{"formula": "Zr2Pb", "sg": "P63/mmc", "case": "interstitial O", "xc": "r²SCAN", "interstitial oxygen binding energy [eV]": 3.64, "relaxation volume of one O interstitial [Å^3]": 13.6, "M_tot(host cell + one O atom) − M_tot(host cell) [μ_B]": 0.37}
{"formula": "Hf11Mn2Os8Ir3", "sg": "P-3m1", "case": "interstitial O", "xc": "r²SCAN", "interstitial oxygen binding energy [eV]": 2.99, "relaxation volume of one O interstitial [Å^3]": 6.8, "M_tot(host cell + one O atom) − M_tot(host cell) [μ_B]": 0.06}
{"formula": "C15 Co2Nb", "case": "oxygen interstitial defect (O_i)", "xc": "r²SCAN", "remark": "in a cell of 12 atoms", "interstitial oxygen binding energy [eV]": 1.88, "relaxation volume of one O interstitial [Å^3]": 9.7}
{"formula": "Fe4CaSr5O12", "sg": "Amm2, No. 38", "case": "oxygen self-interstitial (O_i)", "xc": "r2SCAN+U", "remark": "may include the filling of a band", "interstitial oxygen binding energy [eV]": 0.48}
{"formula": "A15 AuZr3", "sg": "Pm-3n, No. 223", "case": "oxygen interstitial defect (O_i)", "xc": "r²SCAN", "interstitial oxygen binding energy [eV]": 4.67, "relaxation volume of one O interstitial [Å^3]": 10.9, "M_tot(host cell + one O atom) − M_tot(host cell) [μ_B]": 0.00}
{"formula": "ZnTi5Sb3", "sg": "P63/mcm, No. 193", "case": "oxygen interstitial defect (O_i)", "xc": "GGA-PBEsol", "interstitial oxygen binding energy [eV]": 2.05, "relaxation volume of one O interstitial [Å^3]": 13.3, "M_tot(host cell + one O atom) − M_tot(host cell) [μ_B]": 0.00}
{"formula": "Nb3Be2", "sg": "P4/mbm", "case": "interstitial O", "xc": "r²SCAN", "interstitial oxygen binding energy [eV]": 4.44, "relaxation volume of one O interstitial [Å^3]": 6.3, "M_tot(host cell + one O atom) − M_tot(host cell) [μ_B]": 0.00}
{"formula": "FeEu3O6", "sg": "Cmc21, No. 36", "case": "oxygen self-interstitial (O_i)", "xc": "r2SCAN+U", "interstitial oxygen binding energy [eV]": -0.71, "relaxation volume of one O interstitial [Å^3]": 10.9, "M_tot(host cell + one O atom) − M_tot(host cell) [μ_B]": 0.00, "unsigned volume change induced by one extra oxygen atom [Å^3]": 10.9}
{"formula": "Ti2Ge", "sg": "P-62m, No. 189", "case": "oxygen interstitial defect (O_i)", "xc": "r²SCAN", "interstitial oxygen binding energy [eV]": 3.90, "relaxation volume of one O interstitial [Å^3]": 6.9, "M_tot(host cell + one O atom) − M_tot(host cell) [μ_B]": 0.00}
{"formula": "Nb3B2", "sg": "P4/mbm, No. 127", "case": "oxygen interstitial defect (O_i)", "xc": "MS2", "remark": "in a cell of 20 atoms", "interstitial oxygen binding energy [eV]": 1.46, "relaxation volume of one O interstitial [Å^3]": 7.6}
{"formula": "IrMnHf2", "sg": "Fm-3m, No. 225", "case": "oxygen interstitial defect (O_i)", "xc": "r²SCAN", "interstitial oxygen binding energy [eV]": 2.78, "relaxation volume of one O interstitial [Å^3]": 6.2, "M_tot(host cell + one O atom) − M_tot(host cell) [μ_B]": 0.00}
{"formula": "Cs18Ti4O17", "sg": "P-1", "case": "interstitial O", "xc": "r²SCAN", "interstitial oxygen binding energy [eV]": 1.14, "relaxation volume of one O interstitial [Å^3]": 11.7, "M_tot(host cell + one O atom) − M_tot(host cell) [μ_B]": 0.00}
{"formula": "Ti5As4", "sg": "P63/mcm, No. 193", "case": "oxygen interstitial defect (O_i)", "xc": "r²SCAN", "interstitial oxygen binding energy [eV]": 1.85, "relaxation volume of one O interstitial [Å^3]": 16.7, "M_tot(host cell + one O atom) − M_tot(host cell) [μ_B]": 0.00}
{"formula": "Bi3AlTi5", "sg": "P63/mcm, No. 193", "case": "oxygen interstitial defect (O_i)", "xc": "r²SCAN", "interstitial oxygen binding energy [eV]": 2.88, "relaxation volume of one O interstitial [Å^3]": 16.8, "M_tot(host cell + one O atom) − M_tot(host cell) [μ_B]": 0.00}
{"formula": "Sn6NbZr11", "sg": "P-31m, No. 162", "case": "oxygen interstitial defect (O_i)", "xc": "r²SCAN", "interstitial oxygen binding energy [eV]": 3.61, "relaxation volume of one O interstitial [Å^3]": 11.7, "M_tot(host cell + one O atom) − M_tot(host cell) [μ_B]": -0.86}
{"formula": "BiHf2", "sg": "I4/mmm, No. 139", "case": "oxygen interstitial defect (O_i)", "xc": "r²SCAN", "interstitial oxygen binding energy [eV]": 5.52, "relaxation volume of one O interstitial [Å^3]": 7.0, "M_tot(host cell + one O atom) − M_tot(host cell) [μ_B]": -1.17}